| formula | symmetry | case | functional | surface energy per unit area [J/m²] |
|---|---|---|---|---|
| orthorhombic copper metavanadate | Cmmm | (001)-oriented surface | r2SCAN meta-GGA | 0.3 |
| rhombohedral C3 O2 W4 | R-3m | (0001)-oriented surface | r2SCAN meta-GGA | 0.0 |